Task: estimate the r2SCAN result for Ca substituting for Sr in Sr2PtNSb [P4/mmm] (1 in 12).
Answer: density of states within about 0.4 eV of the Fermi level 0.261 states/eV per atom

Q: What does r2SCAN+SOC give for the (110) surface plane of Ta5W3 [P4/mmm, no. 123] (4.6 Å film) (remark: doubtful)?
A: The density of states within about 0.2 eV of the Fermi level is 0.885 states/eV per atom.

Task: estimate the CAM-B3LYP result for a S atom occupying a Se lattice site (site 2 of 2) in MgGaAlSe2Te2 [P1, no. 1] (25% S).
Answer: calculated widest gap near the Fermi level 5.216 eV and calculated gap between filled and empty levels 5.216 eV

Task: estimate the r2SCAN result for the (10-10) surface plane of IrRhPd [P-3m1, no. 164] (9.4 Å film).
Answer: mean distance to the nearest neighbour 2.644 Å, distance between the film's outermost nuclei 8.602 Å and shortest distance between two atoms 2.590 Å

Q: What does SevenNet-0+D3(BJ) (machine-learned potential) give for a free-standing 2D crystal of KSnFI2 [P21/m, no. 11] (1 layer)?
A: The cleavage energy is 0.27 J/m2.

Task: estimate the r2SCAN result for MoTa2AlC3 [Cm, no. 8].
Answer: density of states within about 0.4 eV of the Fermi level 0.365 states/eV per atom

Task: estimate the r2SCAN result for Co2NiAl3 [P3m1] (remark: doubtful).
Answer: volume 12.5 Å³/atom

Q: What does r2SCAN+SOC give for a Sn atom occupying a Mg lattice site in MgLa2Y [C2/m, no. 12] (1 in 8) (remark: doubtful: it includes the strain energy of another functional's geometry)?
A: The substitution energy is -1.57 eV.